Calculated properties

Calculations on orthorhombic PdCa2N (Cmcm) with DFT (r2SCAN) yield a mean interband ε″ (800–2500 nm) of 7.4.
Calculations on hexagonal Ti3Sc (P6_3/mmc) with DFT (r2SCAN) yield a mean interband ε″ (800–2500 nm) of 36.
With DFT (r2SCAN), we obtain for orthorhombic CuY2Si3 (Imm2) a mean interband ε″ (800–2500 nm) of 23.
Calculations on tetragonal SnFeMn6N2 (P4/mmm) with DFT (r2SCAN) yield a mean interband ε″ (800–2500 nm) of 29.
Calculations on hexagonal SnPtEr (P-62m) with DFT (r2SCAN) yield a mean interband ε″ (800–2500 nm) of 16.
With DFT (r2SCAN), we obtain for tetragonal PdRu4Hf5 (P4/mmm) a mean interband ε″ (800–2500 nm) of 32.
With DFT (r2SCAN), we obtain for monoclinic PdCa2Si2 (C2/m) a mean interband ε″ (800–2500 nm) of 17.
Calculations on orthorhombic Al2GaCa (Pnma) with DFT (r2SCAN) yield a mean interband ε″ (800–2500 nm) of 24.
With DFT (r2SCAN), we obtain for tetragonal In4ZnIr (I4/mcm) a mean interband ε″ (800–2500 nm) of 41.
With DFT (r2SCAN), we obtain for La2RhPd3P4 (P-4m2) a mean interband ε″ (800–2500 nm) of 32.
Calculations on ZrPt9Sb2 (P4/mmm) with DFT (r2SCAN) yield a mean interband ε″ (800–2500 nm) of 33.
Calculations on orthorhombic Ga3RhScY2Ge2 (Amm2) with DFT (r2SCAN) yield a mean interband ε″ (800–2500 nm) of 16.
Calculations on tetragonal IrRh2Ti3 (P4/mmm) with DFT (r2SCAN) yield a mean interband ε″ (800–2500 nm) of 33.
With DFT (r2SCAN), we obtain for MgIrSn (F-43m) a mean interband ε″ (800–2500 nm) of 22.
Calculations on trigonal Zn4Au3Rh2 (P-3m1) with DFT (r2SCAN) yield a mean interband ε″ (800–2500 nm) of 32.
With DFT (r2SCAN), we obtain for monoclinic AuPd5H4 (C2/m) a mean interband ε″ (800–2500 nm) of 31.
With r2SCAN+rVV10, we obtain for tetragonal In4SbSe3 (I4/mmm) a mean interband ε″ (800–2500 nm) of 9.1.
With DFT (r2SCAN), we obtain for monoclinic AuLa3C (P2_1/m) a mean interband ε″ (800–2500 nm) of 31.
Calculations on tetragonal InPt2LaSi (P4/nmm) with DFT (r2SCAN) yield a mean interband ε″ (800–2500 nm) of 30.
With DFT (r2SCAN), we obtain for tetragonal CrWTa2 (P4/mmm) a mean interband ε″ (800–2500 nm) of 34.
With DFT (r2SCAN), we obtain for orthorhombic IrZrMg (Pnma) a mean interband ε″ (800–2500 nm) of 26.
With DFT (r2SCAN), we obtain for Nb12SnSb3 (Pmmm) a mean interband ε″ (800–2500 nm) of 48.
With DFT (r2SCAN), we obtain for trigonal Zn2LaBaGe2 (P-3m1) a mean interband ε″ (800–2500 nm) of 12.
Calculations on rhombohedral BiTi6N (R-3m) with DFT (r2SCAN) yield a mean interband ε″ (800–2500 nm) of 31.